Simulation summary

With r2SCAN meta-GGA, we obtain for the 193Ir Mössbauer spectrum of Sc₃Ir₃Ge₂B (P6̄2m) a quadrupole splitting ΔE_Q of Ir of 2.50 mm/s, an iridium electric field gradient (V_zz) of 16.2 ×10²¹ V/m² and an Ir quadrupolar asymmetry parameter η_Q of 0.10.
Calculations on MnPdTe₃ (Pm) with r2SCAN + spin-orbit coupling yield an orbital contribution to the Mn magnetic moment with spins oriented along [1 0 0.65] of 0.040 μ_B, an orbital contribution to the Pd magnetic moment with spins oriented along [1 0 0.65] of 0.003 μ_B, a Mn orbital moment for magnetization along the b axis of 0.046 μ_B and a Pd orbital moment for magnetization along the b axis of 0.020 μ_B.
With r2SCAN meta-GGA, we obtain for FeRhIr (I4mm) an iridium electric field gradient (V_zz) of 3.97 ×10²¹ V/m² and an Ir quadrupolar asymmetry parameter η_Q of 0.28.
With HSE06 with a spin-orbit shift, we obtain for BiTeI on MoSe2 a calculated energy gap of MoSe₂ of 1.795 eV and a calculated energy gap of BiTeI of 0.974 eV.
Calculations on a C dopant on an O site (CO) in ZnSO₄ (Pnma) (site 8d at 0.12 0.07 0.33) with r2SCAN with HSE06 band edges (remark: By its imaginary polar vibration the perfect crystal would distort at 0 K, and these numbers are for the undistorted form) yield a (2-/0) thermodynamic transition level above the valence band edge of 3.89 eV and a (2-/0) thermodynamic transition level below the conduction band edge of 2.34 eV.
With r2SCAN meta-GGA, we obtain for YCuZrS₄ (Imma) a vibrational contribution to the free energy at 298 K of -9 meV per atom.
With HSE06 hybrid DFT, we obtain for Se on As's site in ZnAs (Pbca) a (-/+) thermodynamic transition level above the valence band edge of 0.70 eV and a (-/+) thermodynamic transition level below the conduction band edge of 0.20 eV.
With r2SCAN + spin-orbit coupling, we obtain for Ba₂MgBiSb (Cmc2₁) (remark: The undoped crystal's own electrons and holes change the coefficient by 10 μV/K or more up to 10¹⁸ per cm³ at 900 K, and the second set's often at heavier doping and lower temperature too. Those values hang on the gap, and on giving electrons and holes the same relaxation time. r2SCAN usually makes a gap too narrow. HSE06 gives these bands a gap of 0.82 eV) an intrinsic σ/τ along the a axis at 300 K of 2e-06 ×10¹⁸ per Ω m s, a relaxation-time-normalized electrical conductivity of the undoped crystal parallel to the b axis at 300 K of 7.8e-07 ×10¹⁸ per Ω m s and a ratio of c-axis electrical conductivity to relaxation time at 300 K without doping of 5.6e-07 ×10¹⁸ per Ω m s.
With r2SCAN meta-GGA, we obtain for junitoite (CaZn₂Si₂O₇·H₂O) (remark: signs depend on the cell's orientation) an electro-optic coefficient r23 of -0.04 pm/V and an electro-optic coefficient r51 of 0.03 pm/V.
With r2SCAN+rVV10, we obtain for the 193Ir Mössbauer spectrum of AlIrCl6 (C2) a quadrupole splitting ΔE_Q of Ir of 0.06 mm/s, an iridium electric field gradient (V_zz) of 0.34 ×10²¹ V/m² and an Ir quadrupolar asymmetry parameter η_Q of 0.80.
Calculations on Ba₄MnSb₃O₁₂ (Im3̄m) (at 600 K) with r2SCAN+U (remark: metallic, and in good metals electrons carry most of the heat; the lattice part leaves out scattering by electrons, so may be too high) yield a phononic part of the thermal conductivity of 2.0 W/(m·K), a lattice thermal conductivity including grain-boundary scattering (100 nm grains) of 1.8 W/(m·K), a phonon thermal diffusivity of 0.72 mm²/s, a mode-heat-capacity-weighted average anharmonic linewidth as a percentage of frequency of 7.3 and a percent of heat-carrying phonon scattering due to four-phonon processes of 15.
With r2SCAN + spin-orbit coupling, we obtain for AgScP2Se6 (P-31c) an intrinsic Seebeck coefficient at 900 K of 7 uV/K.